Computed values

We ran GGA-PBE on NiAs-type MoN (pressure: 2.5 GPa) and found that its lowest optical phonon at the zone centre (negative if imaginary) is 151.5 cm⁻¹.
We ran GGA-PBEsol on Si2CGe in No. 122 ((001) biaxial strain, ε∥ = +2%, ε⊥ = 0) and found that its lowest optical phonon at the zone centre (negative if imaginary) is 146.9 cm⁻¹.
When 4H-ZnS is calculated with GGA-PBEsol, the lowest optical phonon at the zone centre (negative if imaginary) is 56.90 cm⁻¹.
We ran PET-OMat-S (machine-learned potential) on 2H-GaP and found that its lowest optical phonon at the zone centre (negative if imaginary) is 69.94 cm⁻¹.
When CaZn2P2 in P-3m1 (+3% biaxial strain in the (10-10) plane) is calculated with MACE-MPA-0+D3(BJ) (machine-learned potential), the lowest optical phonon at the zone centre (negative if imaginary) is 85.61 cm⁻¹.
When TaWSi4 in No. 65 is calculated with PET-MAD-S 1.6 (machine-learned potential), the lowest optical phonon at the zone centre (negative if imaginary) is 163.6 cm⁻¹.
When CoPtAgAl in No. 216 (lattice fixed to that of RuPtAgAl) is calculated with PET-OMat-S (machine-learned potential), the lowest optical phonon at the zone centre (negative if imaginary) is 110.9 cm⁻¹.
We ran MACE-MPA-0 (machine-learned potential) on Ni6CdAlC2 in No. 123 and found that its lowest optical phonon at the zone centre (negative if imaginary) is 59.92 cm⁻¹.
We ran GGA-PBE on ordered Si0.5Ge0.5 in No. 166 ((10-10) biaxial strain, ε∥ = +3%, ε⊥ = 0) and found that its lowest optical phonon at the zone centre (negative if imaginary) is 89.99 cm⁻¹.
When CaGaGeH in No. 156 ((0001) biaxial strain, ε = +2%) is calculated with DFT-LDA, the lowest optical phonon at the zone centre (negative if imaginary) is 146.1 cm⁻¹.
We ran GGA-PBEsol on BeTe3 in P-421m and found that its lowest optical phonon at the zone centre (negative if imaginary) is 29.93 cm⁻¹.
When ScBi2RuO6 in No. 146 is calculated with PET-OMat-S (machine-learned potential), the lowest optical phonon at the zone centre (negative if imaginary) is 75.26 cm⁻¹.
We ran PET-OMat-S (machine-learned potential) on Ge3Sb4 in P63/m and found that its lowest optical phonon at the zone centre (negative if imaginary) is 20.97 cm⁻¹.
When ScGaAl2S6 in No. 146 is calculated with PET-MAD-S 1.6 (machine-learned potential), the lowest optical phonon at the zone centre (negative if imaginary) is 99.77 cm⁻¹.
We ran MACE-MPA-0 (machine-learned potential) on Zr3MoSi4 in No. 6 and found that its lowest optical phonon at the zone centre (negative if imaginary) is 115.7 cm⁻¹.
When LiInS2 in No. 156 is calculated with PET-MAD-S 1.6 (machine-learned potential), the lowest optical phonon at the zone centre (negative if imaginary) is 62.79 cm⁻¹.
When double perovskite Sr2MgMoO6 in No. 87 (+2.4% strain along [100], no Poisson relaxation) is calculated with PET-OMat-S (machine-learned potential), the lowest optical phonon at the zone centre (negative if imaginary) is -45.64 cm⁻¹.
We ran PET-OMAD-S (machine-learned potential) on Ta3Nb2C5 in C2/m and found that its lowest optical phonon at the zone centre (negative if imaginary) is 88.32 cm⁻¹.
When ordered In0.5Ga0.5P0.5As0.5 in No. 156 is calculated with GGA-PBEsol, the lowest optical phonon at the zone centre (negative if imaginary) is 51.36 cm⁻¹.
When hcp Fe in P63/mmc (+1.5% uniaxial strain along [11-20]) is calculated with PET-OMAD-S (machine-learned potential), the lowest optical phonon at the zone centre (negative if imaginary) is 248.1 cm⁻¹.
When AuSb4 in No. 15 is calculated with GGA-PBEsol, the lowest optical phonon at the zone centre (negative if imaginary) is 31.89 cm⁻¹.
When CdSiN2 in No. 160 (pressure: 16 GPa) is calculated with MACE-MPA-0 (machine-learned potential), the lowest optical phonon at the zone centre (negative if imaginary) is 94.84 cm⁻¹.
We ran rev-vdW-DF2 on PbO in No. 31 ((010) biaxial strain, ε = -0.8%) and found that its lowest optical phonon at the zone centre (negative if imaginary) is 48.16 cm⁻¹.
We ran GGA-PBE on NbW in Cmmm and found that its lowest optical phonon at the zone centre (negative if imaginary) is 164.4 cm⁻¹.